Computed values

thermal Ni(iPr-amd)2–SiH3CH3 ALD of NiSi onto a NiSi(111) slab terminated by both Ni and Si, doses: 10 Pa for 2 s then 100 Pa for 10 s, with 5 s purges, iPr-amd: N,N'-diisopropylacetamidinate; a mean-field microkinetic model on optB88-vdW//rev-vdW-DF2 (worse than guessing on published processes) (remark: this model missed its lab check; growth from the precursor alone may be false; the precursor already loosens a ligand as it lands; the model has no sink for the precursor's carbon, so any that stays limits growth; no growth of NiSi, with solid C favoured; that may be false, as this functional puts deposition too far uphill); net areal density of Ni atoms added per cycle at 100 °C: 0.0073 atoms/nm²; net areal density of Ni atoms added per cycle at 300 °C: 0.00 atoms/nm²; net areal density of Si atoms added per cycle at 300 °C: 0.00 atoms/nm²
anatase TiO2 co-doped with 1 Y substituting for Ti and 1 interstitial Li per 16 formula units, lowest-energy config. found, stress σ = 0, s.g. P1, ideal anatase axes a ≤ b; DFT-PBEsol (remark: not checked against measurements); lattice parameter a: 3.808 Å; b: 3.825 Å; unit-cell dimension c: 9.619 Å; formula-unit volume: 35.03 Å3; largest cell-angle deviation Δθ_max from 90°: 0.1 deg
clean (001)-oriented monoclinic HfO2 surface, surface Hf atom (bonded to 6 O, and to O of the adsorbate; 1.2 Å below the adsorbate-free surface's top heavy atom) beside intact adsorbed CoCp(CO)2, areal coverage of 0.95 per square nanometer; r²SCAN ΔSCF on r²SCAN+rVV10 geometries (remark: its lab check passed, but had no case like this; the surface is metastable, as it has a lower form; a bond of the surface opens; less sure, as electrons probably drifted into a level that the hole pulls down; less sure for a transition metal in a compound); hafnium 4f7/2 core-electron binding energy shift (ΔCEBE) from the same level in the substrate: -0.12 eV; core-hole screening contribution to the Hf 4f7/2 BE shift relative to the substrate signal: 0.07 eV
4H-silicon carbide (P63mc, no. 186), B substituting for Si adjacent to Mg substituting for Si, both on k sites of Si, spin moment 1 μB in charge state -2 and 0 μB in charge state -3, metastable in charge state -3; HISS (remark: the pair isn't bound at some charges; such values missed their lab check); E_em for electron capture at q = -2 (vertical, if radiative): 0.71 eV; vertical photoionisation energy for electron release from charge state -3: 1.70 eV; vertical transition energy for radiative hole capture, initial charge state -3: 1.98 eV; vertical valence-band-to-defect transition energy, initial charge -2: 2.97 eV
HZO (P-1, no. 2), Mn substituting for Zr, atomically ordered alloy, growth limit most favourable to defect formation, manganese and zirconium chemical potentials of -4 and -9.04 eV, respectively, measured from the elements; r²SCAN with HSE06 band edges (remark: not checked against measurements); E_f(q = +1, E_F = E_VBM): 0.77 eV; E_f(q = 0, E_F = E_VBM): 1.40 eV; E_f(q = -1, E_F = E_VBM): 3.76 eV; E_f(q = -2, E_F = E_VBM): 6.77 eV; defect formation energy with E_F halfway between the VBM and CBM: 1.07 eV
Sb6 cluster adsorbed on clean InP(110), most stable structure located, not reacted with the substrate; rev-vdW-DF2 (remark: the same calculation in r2SCAN+rVV10 missed its lab check); energy released per atom when isolated adatoms aggregate into the cluster (positive if exothermic): 0.81 eV; E_detach (one atom to an isolated adatom): 1.31 eV; E_b = (E_slab + n E_atom − E_cluster/slab)/n: 2.99 eV; energy required to break up into separate 4- and 2-atom clusters on the surface: 1.12 eV; energy required to break up into separate 3- and 3-atom clusters on the surface: 1.88 eV
amorphous oxide with a metal composition of In:Ga:Zn = 2:1:2, O atom (bonded to 2 In, 1 Ga and 1 Zn; 2.97 Å from the defect) at an O vacancy holding one H (charge -1; as H on metal; the missing O was bonded to 2 In and 2 Zn; nearest metals In at 2.0 Å, Zn at 2.0 Å, In at 2.1 Å, Zn at 2.3 Å and Ga at 3.4 Å); HSE06 on r²SCAN geometries (remark: such values missed their lab check; a learned potential made the glass; it may ionize in a larger cell; metals trap two of the electrons, and in HSE06 such forms are almost never as stable as charge +1); ¹⁷O C_Q: 1.86 MHz
solid Y(C13H28N3)(C5H5)2 (C13H28N3 has SMILES CC(C)N=C([N-]C(C)C)N(C(C)C)C(C)C), molecular crystal in the P21/c structure, primitive cell of 4 formula units; r²SCAN-D4//rev-vdW-DF2 (remark: the same calculation in rev-vdW-DF2 missed its lab check on differences between like compounds); static sublimation energy without vibrational contributions: 123.1 kJ mol⁻¹; sublimation enthalpy at 298 K, estimated as the static lattice energy magnitude minus 2RT: 118.1 kJ mol⁻¹; van der Waals (D4) contribution to the static-lattice sublimation energy: 84.8 kJ mol⁻¹
N_O defect near the interface between amorphous HfO2 and the amorphous In2O3 beneath it, depth in a-In2O3 = 2.3 Å, relative to interface 1; DFT (r2SCAN) (remark: one site in one model; the glass itself may hold the carrier; includes a wider rearrangement of the stack; the same calculation in HSE06 missed its lab check); +5/+4 trap level above the valence band edge of amorphous In2O3: 0.98 eV; +4/+2 trap level above the valence band edge of amorphous In2O3: 1.05 eV
zinc-blende aluminum arsenide (F-43m, no. 216), missing As atom adjacent to a H interstitial defect, charge -1, Cs symmetry, local vibrational mode: the 5th highest of 5, mostly of atoms other than the defect's H, in a phonon gap; DFT (r2SCAN) (remark: its lab check passed, but had no case like this); ω_harm: 228 cm-1
amorphous In-Ga-Zn oxide (In:Ga:Zn = 1:1:2), O atom (bonded to 2 Ga and 1 Zn; 3.04 Å from the defect) at an O vacancy holding one H (charge -1; as H on metal; the missing O was bonded to 1 In, 1 Ga and 2 Zn; nearest metals In at 1.6 Å, Ga at 1.6 Å, Zn at 2.5 Å, Ga at 2.9 Å and Zn at 2.9 Å); DFT (r2SCAN) (remark: such values missed their lab check; a learned potential made the glass; metals trap two of the electrons, and in HSE06 such forms are almost never as stable as charge +1); ¹⁷O C_Q: 5.05 MHz; asymmetry η_Q of the quadrupole coupling tensor: 0.51
gas-phase proton-transfer reaction SiHF3 + H2 → SiH2F2 + HF; PBE0-D3(BJ)//ωB97X-D3(BJ); ΔH_rxn at 298 K: 140.2 kJ mol⁻¹
ionization equilibrium [Ru(C2H3O2)2(H2O)4]⁺ ⇌ H⁺ + [Ru(C2H3O2)2(OH)(H2O)3] in aqueous media, ligand, in any protonation state: acetate; PBE0-D3(BJ)/SMD//B3LYP-D4 with no outer waters and a literature proton hydration energy (remark: the same calculation in ωB97M-V/SMD missed its lab check; the method's mean absolute error on like measurements is 4.1 log units); acid dissociation constant (pKa) at 25 °C: 1.6
Os/Ru(10-10) (single adatom); RPBE (remark: the same calculation in r2SCAN+rVV10 missed its lab check on barriers; functionals disagree on its spin; the slab's magnetism may be an artefact); ΔE_hop, easy direction: 0.564 eV; activation energy for surface diffusion by hopping, second-lowest-barrier direction: 1.095 eV; energy barrier for the exchange mechanism with a surface atom: 1.498 eV
sphalerite-structure GaN:(Zn,Ge) with 16.7 at.% Zn and 16.7 at.% Ge relative to all cations, zero pressure, one Ga32Zn8Ge8N48 SQS; HSE06 on r²SCAN+rVV10 geometries (remark: this method missed its lab check); theoretical band-gap energy (counting any defect levels): 2.47 eV
F/AlN(0001) at θ = 0.75 F per surface Al, surface Al atom (bonded to F and 3 N; 1.7 Å below the adsorbate-free surface's top heavy atom) beside intact adsorbed HNMe2, areal coverage of 1.00 per square nanometer; r²SCAN on r²SCAN+rVV10 geometries (remark: the slab has an unscreened polarization field; a bond of the surface opens); ground-state partial charge on Al from Bader analysis: 2.43 e; atoms-in-molecules (AIM) charge on Al with the core vacancy present and its charge counted: 2.77 e
amorphous oxide with a metal composition of In:Ga:Zn = 1:4:1, In atom (bonded to 5 O; 3.83 Å from the defect) at interstitial H (charge -1; as a hydroxyl; nearest metals Ga at 2.4 Å, Ga at 2.5 Å, In at 2.5 Å, Ga at 3.3 Å and Ga at 3.5 Å); DFT (r2SCAN) (remark: such values missed their lab check, which had only other elements; a learned potential made the glass; the structure isn't a minimum in HSE06; metals trap two of the electrons, and in HSE06 such forms are almost never as stable as charge +1; includes a lasting rearrangement of the glass); C_Q(¹¹⁵In): 176 MHz; asymmetry η_Q of the quadrupole coupling tensor: 0.76
a single Sb adatom on hydroxylated α-Al2O3(0001), with 15.3 bridging OH per nm², unreacted with the surface; rev-vdW-DF2 (remark: the same calculation in r2SCAN+rVV10 missed its lab check); binding energy relative to the free atom (positive = bound): 0.61 eV
single Ga atom on freestanding 1T-HfS2 monolayer with two S vacancies at nearest sites on opposite faces; HSE06+rVV10 on r²SCAN+rVV10 geometries (remark: not checked against measurements; may not be converged; assumes that the spin changes freely); through-plane migration barrier across the sheet from the deepest site: 0.24 eV
α-cristobalite SiO2(101) with a single-silanol density of 4.9 nm⁻², reaction O-H* + SiH3Cl → O-SiH3* + HCl (first ligand exchange), simulation box cross-sectional area: 1.63 nm2; r²SCAN+rVV10; energy of the slab's highest occupied state with respect to vacuum prior to reaction: -8.31 eV; pre-reaction slab LUMO (vs. vacuum): -1.59 eV; change in the slab's outward dipole per supercell on going from the initial surface to the saddle point: -0.25 e Å
AlF3 on the (100) surface of rhodium; rev-vdW-DF2; ΔZPE of adsorption: 0.01 eV; total net Bader charge summed over the adsorbate atoms: -0.07 e; adsorption-induced work function change at a coverage of one adsorbate per 1.16 nm²: 0.72 eV; highest harmonic wavenumber of the adsorbate: 819 cm-1
amorphous ternary oxide containing indium and gallium in a mole ratio of 2 to 1, O atom (bonded to 4 In; 2.41 Å from the defect) at interstitial H (charge +1; as a hydroxyl; nearest metals Ga at 2.2 Å, Ga at 2.5 Å, In at 2.7 Å, In at 2.8 Å and Ga at 2.8 Å); HSE06 on r²SCAN geometries (remark: such values missed their lab check; a learned potential made the glass); ¹⁷O C_Q: 2.71 MHz
precursor complex in the gas-phase ligand metathesis of Sn(CH3)Cl3 with Al(CH3)3 giving Sn(CH3)2Cl2 and Al(CH3)2Cl, spin multiplicity 1; PW6B95-D3(BJ)//ωB97X-D3(BJ) (remark: not checked against measurements); enthalpy relative to the separated reactants at 298 K: -36.0 kJ mol⁻¹
amorphous In-Ga-Zn oxide (In:Ga:Zn = 3:1:1), nearest metal to an H on metal at an O vacancy holding two H (charge +2); LAK ΔSCF on r²SCAN geometries (remark: not checked against measurements; a learned potential made the glass; without the cell's charged background, about 0.2 eV higher per unit of positive charge); In 3d ⟨ΔE_b⟩ over 4 In sites (zero at the mean In binding energy of the film without defects): 0.18 eV; ΔE_B(In 3d) relative to the In average in the defect-free film (minimum of 4 In sites): -0.04 eV; In 3d core-level shift (CLS) from the mean In 3d BE of the defect-free film, maximum across the 4 sites that are In: 0.53 eV